Calculated properties

At the HSE06 level, an O vacancy with added 2 F near the interface of amorphous Al2O3 on amorphous In3GaZn2O8 (2.6 Å into the amorphous In3GaZn2O8 from interface 1) (remark: one site in one model; the defect moves or rebonds away from this site; a lower structure may be missing; not checked against measurements) shows a total energy gain from adding 2 free F atoms, with the Fermi level at the top of the valence band of amorphous In₃GaZn₂O₈ of 4.77 eV and an energy required to remove 2 F as free atoms, with E_F at the mid-gap of amorphous In₃GaZn₂O₈ of 7.03 eV.
At the r2SCAN+rVV10 with PBEsol's Born charges and ε∞ level, Y-doped rutile TiO₂ with 2 Y replacing Ti and 1 O vacancy per 8 formula units (most stable configuration found, (001)-oriented film, 0% in-plane biaxial strain, Imm2 symmetry, axes of the ideal rutile cell (a ≤ b), monodomain at 0 K and fixed strain) (remark: this method missed its lab check; undoped rutile TiO2 comes out much too soft) shows a mean zero-frequency dielectric permittivity ε(0) of 34.4, an out-of-plane static κ of 44.5, a static dielectric tensor component ε_aa of 29.3, a static dielectric constant along b of 29.3 and an ε_c(0) of 44.5.
According to r2SCAN-D4//PBE0-D3(BJ), the gas-phase reaction Al(OiPr)3 + H2S → Al(OiPr)2(SH) + iPrOH (remark: not checked against measurements; the saddle lies below the separated products; the reactants first form a complex; the barrier from the reactants' complex may be much higher) has a ΔH^‡ at 298 K for one step, referenced to isolated reactants of -38.9 kJ/mol.
At the r2SCAN-D4//ωB97X-D3(BJ) level, the gas-phase dissociative electron attachment e⁻ + CuMe → Cu + CH3⁻ (remark: not checked against measurements) shows a thermochemical threshold at 0 K of 2.55 eV.